formula; space group; case; theory; remark; result
a-HfO₂ (6.7 OH/nm²); -; reaction O-H* + Zr(NMe2)4 → O-Zr(NMe2)3* + HNMe2 (Zr(NMe2)4 = tetrakis(dimethylamido)zirconium), 1.19 nm² cell; r2SCAN+rVV10; one patch of a glass that a learned potential made; length of the new Zr-O bond in the product 2.03 angstrom
gaseous SiH2(NMe2)⁺; -; singlet, cation of: (dimethylamido)dihydridosilicon; ωB97X-D3(BJ); -; "center–ligand internuclear distance R(Si–H) 1.465 angstrom; Si–N interatomic distance 1.635 angstrom; angle H-Si-H 124 degrees; hydrogen–silicon–nitrogen angle 118 degrees"
amorphous-phase InGaZnO₄; -; "O atom (bonded to 2 In and 1 Ga; to 3 In and 1 Ga without the defect; 3.23 Å from the defect) at an O vacancy holding two H (charge +2; as one H on metal and a hydroxyl; the missing O was bonded to 2 Ga and 1 Zn; nearest metals Ga at 1.8 Å, Ga at 1.9 Å, Zn at 2.5 Å, Zn at 3.9 Å and Ga at 3.9 Å)"; HSE06 on r2SCAN geometries; "such values missed their lab check; a learned potential made the glass"; ¹⁷O NMR quadrupolar coupling parameter C_Q 4.90 MHz
cubic GaAs; -; zinc interstitial, charge +2, no free-carrier scattering, 1e20 defects/cm³; r2SCAN + T-matrix and Boltzmann transport; "this method missed its lab check on dopants that give free carriers; the defect's scattering is probably a little low"; κ_lat at 300 K with defect-induced IFC changes alone (defect mass set to zero) 28.5 W m-1 K-1
amorphous WO₃ with 4.1 × 10¹⁴ OH/cm² (model of W native oxide); -; "MoO2Cl2 adsorbed on a full inhibitor layer of ethanol (bound by EtOH + OH* → C2H5O* + H2O; 3.4 per nm²), less one molecule per cell,, 1.46 nm² cell"; r2SCAN+rVV10; one patch of a glass that a learned potential made; "shortest distance from the molecule's Mo to the surface's O 2.34 angstrom; height of the precursor's Mo relative to the undisturbed layer's topmost non-H atom -0.3 angstrom; net Bader charge of the adsorbed molecule -0.04 e"
scission of surface-bound SiH₃CH₂CHCH₂ into surface-bound CH₂CHCH₂ and SiH₃ on the Co/Si termination of CoSi(100); -; -; harmonic transition-state theory on r2SCAN+rVV10//rev-vdW-DF2; "the same calculation in rev-vdW-DF2 missed its lab check on barriers; it probably has a faster way to split; the slab's lower magnetic state isn't used"; "log10 of the forward rate constant in s⁻¹ at 200 °C 1.1; log10 of the forward rate constant in s⁻¹ at 300 °C 3.3; log10 of the forward rate constant in s⁻¹ at 400 °C 4.8; log10 of the reverse rate coefficient in s⁻¹ per surface site at 300 °C, for unit coverages of the reacting species 0.8; log10 of the probability of reaction per surface impingement from the gas at 300 °C 0.0"
the gas-phase ion-pair formation e⁻ + [NbCl5]2 → NbCl5⁺ + NbCl5⁻ + e⁻; -; -; PBE0-D3(BJ)//ωB97X-D3(BJ); not checked against measurements; thermodynamic threshold (T = 0 K) 7.46 eV
C; Fd3̄m, No. 227; hydrogen–nitrogen defect pair (Hᵢ–N_{C}), charge +1, spin 1/2, about C3v symmetry, nucleus: C with 4 C at 1.51 to 1.55 Å, 4.3 Å from the atom with the most spin, mean of 3 alike; DD-PBE0 on HSE06 geometries; -; "A_iso(¹³C) 5.25 MHz; axial component b of the carbon-13 hyperfine tensor (A∥ = a + 2b) 0.83 MHz; N↑ − N↓ in the atom's Voronoi cell 0.005 electrons"
hydrogenated amorphous silicon carbonitride (a-SiCN:H, 39 at.% H, Si₃₆N₂₂C₂₈H₅₄ cell); -; reaction Si-N + H2O → Si-OH + H-N of one molecule with one Si-N bond, at one 1.77 Å bond picked for a low transition state, with the attacked Si bonded to 2 N and 2 C, and the leaving N to 1 H and 2 Si at angles of 116° and 118° to the bond; rev-vdW-DF2 on r2SCAN+rVV10 geometries; "barely checked against measurements; the glass is a bond-switching model; probably about 0.2 eV too low, to judge by coupled cluster on molecules; leaves out any barrier to the bond's final parting"; "transition-state energy relative to the gas-phase molecule and pristine glass 0.42 eV; activation energy relative to the molecule's lowest-energy state next to the bond 0.83 eV"
Ta_3/α-cristobalite SiO₂(101), F coverage 4.9 per nm²; -; lowest form found, unreacted with the surface; GGA-PBEsol; "the same calculation in r2SCAN+rVV10 missed its lab check; rests on an intact structure that is metastable against reacting with the surface; the flat form isn't level"; "binding energy per atom relative to isolated adatoms (positive = bound) 4.53 eV; energy per atom above the bulk-metal reference 4.30 eV; average binding energy per atom of the supported cluster, free-atom reference (positive = bound) 4.63 eV"
amorphous-phase Ga₂O₃; -; "O atom (bonded to 3 Ga; 2.85 Å from the defect) at an O vacancy (charge 0; the missing O was bonded to 3 Ga; nearest metals Ga at 1.5 Å, Ga at 1.7 Å, Ga at 2.2 Å, Ga at 3.3 Å and Ga at 3.5 Å)"; LAK on r2SCAN geometries; "such values missed their lab check; a learned potential made the glass"; ¹⁷O NMR quadrupolar coupling parameter C_Q 4.11 MHz
diffusion of the interstitial O along the Σ5 (310)[001] symmetric tilt grain boundary in L12 Al3Sc; -; -; r2SCAN meta-GGA; not checked against measurements; point-defect segregation energy from bulk Al₃Sc (negative if exothermic) -0.93 eV
3C-SiC; -; molybdenum on the silicon site, charge +2; r2SCAN + T-matrix; "not checked against measurements; the defect's scattering is probably a little low; a weak resonance can come from the cell's size"; phonon-scattering resonance frequency f_res 5.4 THz
amorphous In-Ga-Zn oxide (In:Ga:Zn = 5:1:3); -; "Ga atom (bonded to 5 O; 2.94 Å from the defect) at interstitial H (charge -1; as a hydroxyl; nearest metals Zn at 2.4 Å, In at 2.6 Å, Zn at 2.6 Å, In at 2.7 Å and Zn at 2.9 Å)"; r2SCAN meta-GGA; "not checked against measurements; a learned potential made the glass; it may ionize in a larger cell; metals trap two of the electrons, and in HSE06 such forms are almost never as stable as charge +1; includes a lasting rearrangement of the glass; without the cell's charged background, about 0.2 eV higher per unit of positive charge; with the core hole its sign may differ"; "initial-state contribution to the Ga 1s binding energy shift from the average over Ga atoms in the defect-free film 0.36 eV; defect-induced initial-state shift in the Ga 1s binding energy of the same atom 0.13 eV"
polar orthorhombic (Pca21) Hf₀.₅Zr₀.₅O₂ with Er on 6.25% of the cation sites and compensating vacancies on 1.56% of the O sites; -; (111) film at +2% biaxial strain, one quasi-random Hf15Zr15Er2O63 cell, single domain, axis 1 the long one and 3 along the polarization as counted from fluorite; r2SCAN+rVV10; not checked against measurements; "elastic tensor component C11 307 GPa; elastic tensor component C22 370 GPa; elastic tensor component C33 370 GPa; elastic tensor component C23 113 GPa; elastic tensor component C13 85 GPa; elastic tensor component C12 112 GPa"
SiH₂Cl₂(a) → SiH₂Cl(a) + Cl(a) on the Si-terminated (111) face of NiSi₂; -; -; harmonic transition-state theory on rev-vdW-DF2; this method missed its lab check on barriers; "log10 of the forward rate constant in s⁻¹ at 200 °C 6.2; log10 of the forward rate constant in s⁻¹ at 300 °C 7.2; log10 of the forward rate constant in s⁻¹ at 400 °C 8.0; log10 of the reverse rate coefficient in s⁻¹ per surface site at 300 °C, for unit coverages of the reacting species -0.2; log10 of the probability of reaction per surface impingement from the gas at 300 °C -5.7"
FeB-type HfSi; Pnma; -; r2SCAN with spin–orbit coupling; not checked against measurements; "EPC constant λ 0.137; a-axis transport EPC constant 0.137; λ_tr (∥ b) 0.140; λ_tr,c 0.134; Allen-Dynes logarithmic average phonon frequency 20.8 meV"
wurtzite AlN; -; nitrogen–aluminum divacancy (v_{N}–v_{Al}), charge -1, spin 1/2, about Cs symmetry, nucleus: Al with 3 N at 1.84 to 1.85 Å, with the most spin, mean of 2 alike; DD-PBE0 on HSE06 geometries; the isotropic part lacks core polarization; "²⁷Al isotropic hyperfine coupling constant 107 MHz; ²⁷Al anisotropic hyperfine constant b (A∥ = a + 2b) 16.4 MHz"
TaN; Fm-3m; in tension along [111], other stresses relaxed; r2SCAN meta-GGA; in r2SCAN the structure is unstable, or nearly so, even before it's strained; "tensile stress (true) at 30% extension 70.6 GPa; tensile stress (true) at 32.5% extension 77.9 GPa; tensile stress (true) at 35% extension 84.7 GPa; tensile stress (true) at 37.5% extension 90.7 GPa; tensile stress (true) at 40% extension 95.7 GPa; tensile stress (true) at 42.5% extension 99.6 GPa"
[NbO(O₂)(OH)(H₂O)₃] = [NbO(O₂)(OH)₂(H₂O)₂]⁻ + H⁺ in aqueous solution; -; ligand, in any protonation state: peroxide; r2SCAN-D4/SMD//B3LYP-D4 with no outer waters and a literature proton hydration energy; "the same calculation in ωB97M-V/SMD missed its lab check; the method's mean absolute error on like measurements is 4.0 log units"; acidity constant pK_a at 25 °C 4.7
activated complex through which NH₃ oxidatively adds to RhCl₃ in the gas phase to yield RhH(NH₂)Cl₃; -; triplet path; ωB97X-D3(BJ); -; "breaking N–H bond length 1.67 angstrom; MBO of the breaking N–H bond 0.24; length of the developing rhodium–nitrogen bond 1.94 angstrom; BO_Mayer(Rh–N) of the forming bond 0.82; length of the developing rhodium–hydrogen bond 1.55 angstrom; BO_Mayer(Rh–H) of the forming bond 0.71"
SiH3(NMe2) adsorbed on bare RuAl(110); -; coverage 1.00 per nm², reacted: split into SiC2H7N (on Al and Ru) and 2 × H (on Ru), 2 Si-H bonds opened; r2SCAN+rVV10; "this method missed its lab check; other products may be lower"; energy change on reactive adsorption of the gas-phase molecule (negative if exothermic) -4.00 eV
gaseous dichlorobis(cyclopentadienyl)hafnium (HfCp2Cl2); -; "Cl atom (bonded to Hf; one of 2 alike), isolated molecule"; HSE06 ΔSCF on r2SCAN+rVV10 geometries; its lab check passed, but lacked some of these elements; "vacuum-referenced Cl 2p3/2 core-level binding energy calibrated against one experimental peak 204.18 eV; Cl 2p3/2 binding energy minus that of Cl bonded to H in gaseous HCl -3.21 eV"
Si(001)-(2×1) with no spectator adsorbates around the reaction site; -; "reaction AsH2* → AsH* + H* (decomposition of an adsorbed fragment; the group's H moves to a surface Si atom that is bonded to its site, and its As atom bonds to a surface Si atom that is bonded to its site) at neighbouring atoms of two dimers in one row (Si-AsH2 and Si-H), 2.36 nm² cell"; r2SCAN+rVV10; "a state with two lone dangling bonds may have a lower, spin-polarized form; the reference surface isn't in its lowest form"; change in zero-point energy on reaction 0.01 eV
the aqueous cleavage of the Si-O bond of Si(OSiH3)2F-OSiH3 (a cluster model of SiO2) by water (helped by H2PO4⁻); -; 3 further explicit waters, etchant at 1 mol/L, associative path; ωB97M-V/SMD//B3LYP-D4; this method missed its lab check; "in vacuo electronic energy contribution to the free energy of activation at 25 °C -36.4 kJ/mol; solvation contribution to the Gibbs free energy of activation (implicit solvent, 25 °C) 22.3 kJ/mol; contribution of the zero-point energy change to the free energy of activation at 25 °C 6.3 kJ/mol; thermal enthalpy term ΔH‡_therm of the Gibbs energy of activation at 25 °C -1.8 kJ/mol; entropic component of the activation free energy (−TΔS, 25 °C) 61.9 kJ/mol"
in-layer molybdenum interstitial in freestanding single-layer 2H-MoS₂ biaxially stretched by 2%; -; -; dielectric-dependent range-separated hybrid r2SCAN; such values missed their lab check; "(+/0) charge transition level above the VBM 0.57 eV; (+/0) charge transition level below the CBM 1.66 eV; (+1/0) transition level referenced to vacuum -5.93 eV"
amorphous Si₃N₄ film surface with NH₂ and NH site densities of 4.3 and 4.3 nm⁻², respectively; -; "bis(ethylcyclopentadienyl)ruthenium adsorbed on a full inhibitor layer of methanesulfonic acid (bound by MeSO3H + NH2* → CH3SO3* + NH3; 3.4 per nm²), 1.16 nm² cell, gas at 10 Pa"; transition-state theory on rev-vdW-DF2//r2SCAN+rVV10; "not checked against measurements; one patch of a glass that a learned potential made; the slab has a lower form; with estimated vibrations"; log10 of the equilibrium site occupancy (fraction of sites) by the intact molecule at 250 °C, neglecting reactions -8.6
the aqueous cleavage of the Y-O bond of Y(OH)F(H2O)-OY(OH)2(H2O) (a cluster model of Y2O3) by HCl; -; 3 further explicit waters, etchant at 1 mol/L, its parts already together, an alternative to the lowest path found, a path on which the metal first binds the new group; PBE0-D3(BJ)/SMD//B3LYP-D4; "this method missed its lab check; the metal has fewer neighbors than in many solids, so may react far more easily than its film; the metal may hold too few waters; ωB97M-V's barriers on metals are below measured ones; forms with a further bridge, which can be much lower, were left out"; effective activation Gibbs energy at 25 °C (maximum rise above the lowest preceding minimum, reactants included) 46.2 kJ/mol
aqueous cleavage of the Si-O bond of Si(CH3)-O at a corner of the cage Si4O6, whose other corners bear H (a cluster model of a low-k organosilicate) by OH⁻; -; 3 further explicit waters, etchant at 1 mol/L, associative path; ωB97M-V/C-PCM//B3LYP-D4; this method missed its lab check; "effective activation Gibbs energy at 25 °C (maximum rise above the lowest preceding minimum, reactants included) 53.2 kJ/mol; log10 k (Eyring, per bond, k in s⁻¹, 25 °C, 1 M etchant) 3.5"
wet-chemical oxidation of the germanium–silicon bond in GeHF₂–SiH₃ (SiGe cluster model) by aqueous peracetic acid; -; 3 further explicit waters, etchant at 1 mol/L, multistep oxidation; ωB97M-V/SMD//B3LYP-D4; "this method missed its lab check; ωB97M-V's barriers for Ge and SiGe are far above those from measured etch rates"; "effective activation Gibbs energy at 25 °C (maximum rise above the lowest preceding minimum, reactants included) 78.9 kJ/mol; log10 k (Eyring, per bond, k in s⁻¹, 25 °C, 1 M etchant) -1.0; base-10 logarithm of the second-order rate constant per bond in L/(mol·s) from the Eyring equation at 25 °C and infinite dilution -1.0"
gaseous SnHCl2⁺; -; singlet, cation of: dichlorohydridotin; ωB97X-D3(BJ); -; "Hirshfeld atomic charge of Sn 0.91 e; Hirshfeld atomic charge of H 0.05 e; Hirshfeld charge on each Cl atom 0.02 e"
the gas-phase dissociative ionization e⁻ + In(OH)2 → In(OH) + OH⁺ + 2 e⁻; -; -; CCSD(T)//ωB97X-D3(BJ); not checked against measurements; thermodynamic threshold (T = 0 K) 14.62 eV